| compound | symmetry | system | functional | remark | classical capture barrier from the configuration-coordinate curves (electron capture at charge -2) [eV] | Marcus capture barrier (electron capture at charge -2) [eV] |
|---|---|---|---|---|---|---|
| monoclinic ZrO2 | P21/c | vacancy of Zr, net spin 0 μB at charge -2 and 1 μB at charge -3, in a metastable form at charge -2 | HSE | one charge is never the lowest (negative U); one vibration describes it poorly; from an extrapolated curve; such barriers missed their lab check, and real ones can be far lower | 0.06 | 0.00 |